{"compound": "reaction TaCp2* + H* → Ta(Cp)* + CpH* on N-terminated ε-TaN(10-11)", "method": "RPBE//rev-vdW-DF2", "remark": "this method puts whole depositions too far uphill", "reaction energy with each species adsorbed separately [eV]": 0.22}
{"compound": "a-InZnO (In:Zn = 1:1)", "system": "O atom (bonded to 2 In and 2 Zn at 1.98 to 2.27 Å), defect-free, melt-quenched sample 5", "method": "LAK on r2SCAN geometries", "remark": "such values missed their lab check; a learned potential made the glass", "nuclear quadrupole coupling constant C_Q of ¹⁷O [MHz]": -1.82}
{"compound": "bare GaAs(110)", "system": "band of the antisymmetric C-H stretch of CH3 bonded to Si (6 modes per cell) at the reacting site after the step SiMe3(NMe2) → SiMe3* + NMe2*, 1.4 nm² cell", "method": "rev-vdW-DF2", "remark": "the product may have lower forms", "intensity-weighted band centre (harmonic) [cm⁻¹]": 3002}
{"compound": "rhombohedral perovskite LaAlO3", "system": "Al-site Sb, spin-polarized, total moment 1 μB at charge state +1 and 0 μB at charge state 0", "method": "HISS + one-dimensional multiphonon theory with HSE06 coupling", "remark": "one charge is never the lowest (negative U); other routes probably dominate; such values missed their lab check badly, and real capture can be far faster", "electron capture cross-section σn at room temperature via direct multiphonon emission, defect charge q = +1 before capture [cm²]": 6.9e-18}